Calculated properties

| Crystal | Symmetry | System | Method | Remark | Transition level above valence band (-1/-2) [eV] | Transition level below conduction band (-1/-2) [eV] |
|---|---|---|---|---|---|---|
| theta-Al2O3 | C2/m | F on O's site next to a vacancy of O | hybrid DFT (HSE06) | at or just beyond a band edge in HSE06 | 6.91 | -0.34 |